Computed values

formula & method & remark & activation energy relative to the separately adsorbed reactants [eV] \\
\hline
reaction H2* + O* → OH* + H* on Si-terminated hexagonal MoSi2(10-11) & r2SCAN+rVV10//rev-vdW-DF2 & the same calculation in rev-vdW-DF2 missed its lab check & 0.71 \\
Al(C2H5) + H → Al + C2H6 (all species adsorbed on Al-terminated Al3Ti(110)) & RPBE//rev-vdW-DF2 & - & 1.70 \\